Calculated properties

[r²SCAN] bixbyite La2O3, temperature: 600: lattice thermal conductivity in its best direction at 600 K by the Boltzmann equation in r2SCAN = 3.42 W/(m K), mean lattice thermal conductivity with one isotope of each element at 600 K by the Boltzmann equation in r2SCAN = 3.43 W/(m K), share of the heat-carrying phonons' scattering that is by four-phonon collisions at 600 K by the Boltzmann equation in r2SCAN = 5.5 %, free path beyond which half of the heat is carried at 600 K by the Boltzmann equation in r2SCAN = 43.9 nm, lattice thermal conductivity along a at 600 K by the Boltzmann equation in r2SCAN = 3.42 W/(m K), lattice thermal conductivity along b at 600 K by the Boltzmann equation in r2SCAN = 3.42 W/(m K)
[r2SCAN+rVV10] Al4 As4 Cd1 Se1 [R3m, #160], temperature: 600: lattice thermal conductivity in its best direction at 600 K by the Boltzmann equation in r2SCAN = 8.78 W/(m K), mean lattice thermal conductivity with one isotope of each element at 600 K by the Boltzmann equation in r2SCAN = 6.64 W/(m K), share of the heat-carrying phonons' scattering that is by four-phonon collisions at 600 K by the Boltzmann equation in r2SCAN = 28.0 %, free path beyond which half of the heat is carried at 600 K by the Boltzmann equation in r2SCAN = 29.7 nm, lattice thermal conductivity along a at 600 K by the Boltzmann equation in r2SCAN = 8.78 W/(m K), lattice thermal conductivity along b at 600 K by the Boltzmann equation in r2SCAN = 8.78 W/(m K)
[r²SCAN] Ga1 Ge1 O3 [P-31m, #162]: lattice thermal conductivity in its best direction at 600 K by the Boltzmann equation in r2SCAN = 13.09 W/(m K)
[r²SCAN] ilmenite-type ZnTiO3 [R-3, #148], temperature: 600: lattice thermal conductivity in its best direction at 600 K by the Boltzmann equation in r2SCAN = 3.50 W/(m K), mean lattice thermal conductivity with one isotope of each element at 600 K by the Boltzmann equation in r2SCAN = 3.27 W/(m K), share of the heat-carrying phonons' scattering that is by four-phonon collisions at 600 K by the Boltzmann equation in r2SCAN = 20.8 %, free path beyond which half of the heat is carried at 600 K by the Boltzmann equation in r2SCAN = 12.1 nm, lattice thermal conductivity along a at 600 K by the Boltzmann equation in r2SCAN = 3.50 W/(m K), lattice thermal conductivity along b at 600 K by the Boltzmann equation in r2SCAN = 3.50 W/(m K)
[r²SCAN] Ga2Si2O7 [P21/c]: lattice thermal conductivity in its best direction at 600 K by the Boltzmann equation in r2SCAN = 5.57 W/(m K)
[r²SCAN] ferroelectric orthorhombic ZrO2: lattice thermal conductivity in its best direction at 600 K by the Boltzmann equation in r2SCAN = 5.03 W/(m K)